gaseous Bi(vinyl)2, name: divinylbismuth by ωB97M-V//ωB97X-D3(BJ) -> Bi(6p) character of the attached electron's orbital at the anion's equilibrium geometry 83 %, C(2p) character of the attached electron's orbital at the anion's equilibrium geometry 16 %, r.m.s. radius of the attached electron's orbital in the geometry-optimised anion 2.3 Å
gaseous BiH2, name: bismuth dihydride by ωB97M-V//ωB97X-D3(BJ) -> Bi(6p) character of the attached electron's orbital at the anion's equilibrium geometry 99 %, r.m.s. radius of the attached electron's orbital in the geometry-optimised anion 2.0 Å
gaseous BiMe2, name: dimethylbismuth by ωB97M-V//ωB97X-D3(BJ) -> Bi(6p) character of the attached electron's orbital at the anion's equilibrium geometry 95 %, r.m.s. radius of the attached electron's orbital in the geometry-optimised anion 2.1 Å